Computed values

Compound  System  Theory  Remark  Result
α-Ga2O3 (R-3c) with Ge on 1.56% of the Ga sites (6.5×10²⁰ cm⁻³)  periodic array of neutral dopants, at the undoped r2SCAN lattice, no spin-orbit coupling  r²SCAN  not checked against measurements  ε_F − ε_c for rigid undoped-host bands at matched electron concentration 0.883 eV; rigid-band DOS at E_F of the host at the same n-type carrier concentration 1.3e+21 per eV per cm³
MgZnO2:Ga (space group Pmc2₁) with Ga substituting 12.5% of Mg, [Ga_Mg] = 2.6×10²¹ cm⁻³  ordered-alloy model without spin-orbit coupling, periodic arrangement of neutral dopant atoms, undoped bulk r2SCAN cell dimensions  TASK on r2SCAN geometries  not checked against measurements  E_F − E_CBM 1.479 eV
F-43m ZnTe containing 2.8×10²⁰ cm⁻³ of Cl_Te defects (1.56% of Te sites)  ordered neutral dopants, r2SCAN+rVV10 lattice parameters of the pristine host, spin-orbit coupling neglected  r²SCAN  not checked against measurements; the Fermi level is uncertain; the sampled k-points may miss some valleys  E_F − E_CBM 0.653 eV
F-43m BP containing 6.7×10²⁰ cm⁻³ of Si_B defects (1.56% of B sites)  neutral dopants on a regular lattice, r2SCAN cell of the dopant-free crystal, SOC off  r²SCAN  not checked against measurements  height of the Fermi level above the conduction band bottom in the undoped crystal with the same free-electron density and a uniform neutralising background 0.193 eV
F-43m AlP containing 3.8×10²⁰ cm⁻³ of Te_P defects (1.56% of P sites)  neutral dopants on a regular lattice, r2SCAN cell of the dopant-free crystal, SOC off  HSE06 on r2SCAN geometries  not checked against measurements  E_F − E_CBM 0.230 eV
Ia-3 In2O3 with 4.8×10²⁰ Ge atoms/cm³ occupying 1.56% of the In positions  dopants: neutral and periodic, site neighbors: 6 O, lattice: undoped r2SCAN, site symmetry: -3, SOC: off  LAK on r2SCAN geometries  not checked against measurements; another form is close in energy, and other methods may prefer it  ε_F − ε_c for rigid undoped-host bands at matched electron concentration 0.813 eV; rigid-band DOS at E_F of the host at the same n-type carrier concentration 1.1e+21 per eV per cm³
AlAs (F-43m) with S on 1.56% of the As sites (3.4×10²⁰ cm⁻³)  periodic array of neutral dopants, at the undoped r2SCAN lattice, no spin-orbit coupling  HSE06 on r2SCAN geometries  not checked against measurements  height of the Fermi level above the conduction band bottom in the undoped crystal with the same free-electron density and a uniform neutralising background 0.228 eV
AlAs (space group F-43m) doped with Si to 1.4×10²¹ cm⁻³ (6.25% substitution of Al)  neutral dopants on a regular lattice, r2SCAN cell of the dopant-free crystal, SOC off  r²SCAN  not checked against measurements  ε_F − ε_c for rigid undoped-host bands at matched electron concentration 0.485 eV; rigid-band DOS at E_F of the host at the same n-type carrier concentration 5.2e+21 per eV per cm³
MgZnO2:H (space group Pmc2₁) with H substituting 3.12% of O, [H_O] = 1.3×10²¹ cm⁻³  ordered alloy, periodic array of neutral dopants, site beside 2 Mg and 2 Zn, at the undoped r2SCAN lattice, site symmetry m, no spin-orbit coupling  TASK on r2SCAN geometries  not checked against measurements; another form is close in energy, and other methods may prefer it  height of the Fermi level above the conduction band bottom in the undoped crystal with the same free-electron density and a uniform neutralising background 1.032 eV
Nb-substituted ZnO (P63mc, Zn-site dopant fraction 1.39%, dopant density 5.9×10²⁰ cm⁻³)  dopants neutral and periodically arranged, cell fixed at undoped r2SCAN, Wyckoff site symmetry m, no SOC  LAK on r2SCAN geometries  not checked against measurements; another form is close in energy, and other methods may prefer it  ε_F − ε_c for rigid undoped-host bands at matched electron concentration 1.181 eV; rigid-band DOS at E_F of the host at the same n-type carrier concentration 2e+21 per eV per cm³
cubic SrTiO3 (Pm-3m) with Sb on 6.25% of the Ti sites (1.0×10²¹ cm⁻³)  periodic array of neutral dopants, at the undoped r2SCAN lattice, no spin-orbit coupling  r²SCAN  not checked against measurements; forms that distort the whole host were lower  E_F − E_CBM 0.152 eV
wurtzite-phase CdSe (P6_3mc) with an Cl concentration of 2.4×10²⁰ cm⁻³ (1.39% of the Se sites)  ordered neutral dopants, r2SCAN+rVV10 lattice parameters of the pristine host, spin-orbit coupling neglected  TASK on r2SCAN geometries  not checked against measurements  height of the Fermi level above the conduction band bottom in the undoped crystal with the same free-electron density and a uniform neutralising background 0.687 eV